| formula | case | method | remark | result |
|---|---|---|---|---|
| reaction CH2CH(CH2)O* + O* → CH2CH(CH)O* + OH* on the Mo(321) surface | - | optB88-vdW//rev-vdW-DF2 | not checked against measurements | reaction energy (each species adsorbed separately) 0.60 eV |
| reaction AlH(N(CH3)2)2* → AlH(N(CH3)2)* + N(CH3)2* on Al-terminated γ-TiAl(110) | - | RPBE//rev-vdW-DF2 | this method puts whole depositions too far uphill | reaction energy (each species adsorbed separately) 0.35 eV |
| amorphous SiO2 with 4.1 OH per nm² | reaction [C2H3O2]* + AlMe3 → Me* + [C2H3O2]AlMe2 (AlMe3 = trimethylaluminium) at a full inhibitor layer of acetic acid (bound by AcOH + OH* → C2H3O2* + H2O; 3.4 per nm²), less one molecule per cell,, 1.45 nm² cell | ωB97M-V//r2SCAN+rVV10 | not checked against measurements; one patch of a glass that a learned potential made; the slab has a lower form | reaction energy (from the separated reactants to the adsorbed products) -1.58 eV; reaction energy (from the separated reactants to the separated products) -1.05 eV |
| bare Ru(0001) slab | reaction Ru(C6H6)(chd) → Ru(chd)* + C6H6* (Ru(C6H6)(chd) = (benzene)(1,3-cyclohexadiene)ruthenium), supercell area of 1.01 nm² | optB88-vdW//r2SCAN+rVV10 | not checked against measurements | reaction energy (from the separated reactants to the adsorbed products) -3.47 eV |